Computed values

Compound; Space group; Case; Method; Remark; Result
ordered Ga₀.₅Al₀.₅P₀.₇₅Sb₀.₂₅; R3m; -; PBEsol; without LO-TO splitting; maximum zone-center phonon frequency (no LO-TO splitting) 439 cm⁻¹
LiZn₂ScSe₄; I4̄2m; at 0.5 GPa; PET-OMat-S (machine-learned potential); -; wavenumber of the lowest-lying optical phonon at the Brillouin zone centre (negative if imaginary) 66.48 cm⁻¹